Within LAK + Boltzmann transport with a constant relaxation time, Cs2Cu5Se4 in #63 (r2SCAN cell and atomic positions, with b > c > a) (remark: the same calculation in r2SCAN missed its lab check on Hall coefficients for a constant mean free path; a component's sign depends on the scattering that is assumed; so anisotropic that a polycrystal's value can lie far from the mean; numerically unsure, as it hardly conducts in one direction) is found to have an ordinary Hall coefficient R0 at 295 K in a weak field parallel to a (negative for electron-like carriers) of 83.3 ×10⁻¹⁰ m³/C, a normal Hall coefficient at 295 K (low field along b, negative for n-type conduction) of 10.3 ×10⁻¹⁰ m³/C, a low-field ordinary RH (295 K, H ∥ c) of -5.11 ×10⁻¹⁰ m³/C and a low-field ordinary Hall constant at 295 K, averaged over field directions (positive if hole-like) of 29.5 ×10⁻¹⁰ m³/C.